{"compound": "Pb₅Po₃Se₂", "space_group": "R3̄m, rhombohedral", "method": "r2SCAN+rVV10", "calculated density [g cm⁻³]": 9.13, "energy relative to the most stable decomposition products [meV/atom]": 18, "cohesion energy [eV atom⁻¹]": 3.28}
{"compound": "Ga₁₂PdLu₄", "space_group": "Im3̄m, cubic", "method": "r2SCAN meta-GGA", "calculated density [g cm⁻³]": 9.02, "energy relative to the most stable decomposition products [meV/atom]": -17, "cohesion energy [eV atom⁻¹]": 3.84, "D(EF) [per eV per atom]": 0.16}
{"compound": "arsenolite (As4O6)", "space_group": "Fd-3m", "method": "DD-r2SCANH with spin-orbit coupling", "lowest direct band-to-band transition energy minus band gap in DD-r2SCANH [eV]": 0.06}
{"compound": "PdSiAs", "space_group": "P2₁3, cubic", "method": "r2SCAN meta-GGA", "atomic volume [Å³ per atom]": 18}
{"compound": "SnZrPo", "space_group": "P4/nmm, tetragonal", "method": "r2SCAN meta-GGA", "computed band gap Eg [eV]": 0.0}
{"compound": "CsLiThSe3", "space_group": "Cmcm", "method": "HSE06 hybrid DFT", "computed band gap Eg [eV]": 3.2}
{"compound": "Zr6TcPb2", "space_group": "P-62m", "method": "r2SCAN meta-GGA", "atomic volume [Å³ per atom]": 22}
{"compound": "GaHg₂AgTe₄", "space_group": "Pm, monoclinic", "method": "HSE06 with spin-orbit coupling", "fraction of the valence-band-edge spin texture along a single axis (HSE06) [%]": 99, "valence-band-edge spin splitting calculated with HSE06 [meV]": 92, "Rashba parameter at the valence band maximum (HSE06) [eV Å]": 4.60, "HSE06 overall share of valence-band-edge spins along a single axis [%]": 77, "valley splitting Δv of the valence band edge at the HSE06 level [meV]": 0.000}
{"compound": "Ru₆Mo₄Sc₅", "space_group": "I4/mmm, tetragonal", "system": "wavelength: 633, thickness: 10", "method": "DFT (PBEsol)", "minimum plasma energy over polarizations [eV]": 1.69, "intermediate principal plasma energy normalized to the largest": 1, "R at 633 nm [%]": 57, "plasmonic figure of merit −ε′/ε″ at 633 nm": 0.05, "L* value": 80, "color coordinate a*": -1}
{"compound": "Ca₂N", "space_group": "Fd3̄m, cubic", "method": "r2SCAN meta-GGA", "net magnetization [μB per atom]": 0.0}
{"compound": "HoBi2O4I", "space_group": "P4/mmm", "method": "r2SCAN meta-GGA", "remark": "4f levels left out", "computed band gap Eg [eV]": 1.8}
{"compound": "SnPtS", "space_group": "Pca2₁, orthorhombic", "method": "r2SCAN+rVV10", "highest conduction- or valence-band effective mass m* in any direction [m0]": 0.76}
{"compound": "Ga₂Ca₅N₄", "space_group": "Cmce, orthorhombic", "method": "r2SCAN meta-GGA", "intermediate principal plasma energy normalized to the largest": 0.20, "avg. imaginary dielectric constant from band-to-band transitions (800–2500 nm)": 1.0, "mean absorption cross section per unit volume of a small sphere in water at wavelengths from 700 to 1350 nm [μm² per μm³]": 9.5, "mean absorption cross section per unit volume of a small sphere in water at wavelengths from 400 to 700 nm [μm² per μm³]": 7.7}
{"compound": "BaSi₂B₂O₈", "space_group": "P321, trigonal", "method": "r2SCAN meta-GGA", "calculated density [g cm⁻³]": 3.61, "energy relative to the most stable decomposition products [meV/atom]": 10, "cohesion energy [eV atom⁻¹]": 6.56}
{"compound": "YNi2Ge2", "space_group": "I4/mmm", "method": "r2SCAN+rVV10, for the best-conducting or the mean polarisation", "first plasmon energy Ep (best-conducting or mean polarisation) [eV]": 17.15}
{"compound": "MgCs₆C₄₈", "space_group": "P6/mmm, hexagonal", "method": "r2SCAN meta-GGA", "calculated density [g cm⁻³]": 3.01, "energy relative to the most stable decomposition products [meV/atom]": 30, "cohesion energy [eV atom⁻¹]": 6.80, "D(EF) [per eV per atom]": 0.22}
{"compound": "ThC₂N₄", "space_group": "I4/mmm, tetragonal", "system": "gap: own, wavelength: 589, thickness: 500", "method": "r2SCAN meta-GGA", "birefringence at 589 nm": 1.051, "reciprocal dispersive power": 14.3}
{"compound": "Ta₂SrCs₂O₇", "space_group": "C2/c, monoclinic", "method": "r2SCAN meta-GGA", "formation energy [eV atom⁻¹]": -2.8}
{"compound": "LaSi₂", "space_group": "P6/mmm, hexagonal", "method": "DFT (PBEsol)", "ω_log [meV]": 17.5, "clean-limit London penetration depth [nm]": 45, "clean-limit coherence length [nm]": 40, "relative width of the superconducting gap distribution on the Fermi surface [%]": 21, "λep⟨(ħω)²⟩ [meV²]": 580}
{"compound": "Ga₂ScTlO₆", "space_group": "Cm, monoclinic", "method": "HSE06 hybrid DFT", "formation energy [eV atom⁻¹]": -2.0}
{"compound": "ordered GeTe₀.₅Se₀.₅", "space_group": "Cm, monoclinic", "system": "gap: HSE06, wavelength: 589, thickness: 100", "method": "r2SCAN meta-GGA", "computed Kane energy at the minimum direct band gap [eV]": 1.82}
{"compound": "NaBO2", "space_group": "R-3c", "method": "r2SCAN meta-GGA", "calculated density [g cm⁻³]": 2.54, "energy relative to the most stable decomposition products [meV/atom]": -27, "cohesion energy [eV atom⁻¹]": 5.67, "expt.": "density 2464 kg/m³ (298 K)"}
{"compound": "MgZn2-type Tc₂Sc", "system": "temperature: 300", "method": "self-consistent phonons (a learned potential corrected by PBEsol, on DFT's structure as the potential relaxed it when warm)", "static ω_min in the superlattice (300 K, SCPH, PBEsol-corrected MLIP) [cm⁻¹]": 46, "lowest static phonon frequency among modes that double the unit cell at room temperature from SCPH using a potential corrected to PBEsol [cm⁻¹]": 46, "static frequency of the lowest zone-centre optic mode at room temperature from SCPH using a potential corrected to PBEsol [cm⁻¹]": 97, "SCPH anharmonicity parameter σ at room temperature with a PBEsol-corrected interatomic potential": 0.14, "average atomic volume at room temperature calculated within SCPH on a PBEsol-corrected potential [Å³ per atom]": 16.53, "phonon free energy Fph (300 K, SCPH, PBEsol-corrected machine-learning force field) [meV/atom]": -15.1}
{"compound": "La2NiIrSi2", "space_group": "Imm2", "method": "DFT (PBEsol)", "atomic volume [Å³ per atom]": 20}